Calculated properties

the intermediate in the aqueous cleavage of the Si-Cl bond of Si(OSiH3)3-Cl (a cluster model of SiO2 with leftover Cl) by acid hydrolysis with H3O⁺, 3 further explicit waters, etchant at 1 mol/L, associative path; at this point: adduct by B3LYP-D4/C-PCM => Si-Cl distance (bond to the leaving group) 2.304 Å